Simulation summary

the learned potential PET-OMATPES, at its own relaxed structure and not DFT's predicts that Cs3MnAs2 (Ibam) has a MLIP-relaxed volume of 39.12 Å3/atom, a MLIP formation energy (MLIP-relaxed structures) of -0.520 eV per atom and an energy relative to competing phases from a machine-learning potential at its own optimized geometries of 24 meV per atom. r²SCAN predicts that CaGeMg3N4 (Cm) has a ΔHf of -0.85 eV per atom. r²SCAN predicts that rock-salt EuS (Fm-3m) has a shear modulus G of 41 GPa and a Young's modulus of 98 GPa. HSE predicts that Rb3TbS3 (C2/m) (remark: 4f levels left out) has a calculated band gap of 3.38 eV. r²SCAN gives CdLiTl (I4mm) a theoretical density of 8.23 g cm⁻³, an E_compound − E_competing phases of 67 meV per atom, a cohesive energy Ec of 1.70 eV per atom and a density of states at the Fermi energy of 0.33 per eV per atom. r²SCAN+D4 predicts that F3La3O3Sb (R-3m) has a magnetic moment of 0.00 μ_B/atom. r²SCAN gives Pd2PtRhZn4 (I4/mmm) a magnetic moment of 0.00 μ_B/atom. r²SCAN+rVV10 predicts that Bi4Cd2NaRa2 (Cmce) has a theoretical density of 8.43 g cm⁻³, an E_compound − E_competing phases of 31 meV per atom, a cohesive energy Ec of 2.50 eV per atom and a density of states at the Fermi energy of 0.66 per eV per atom.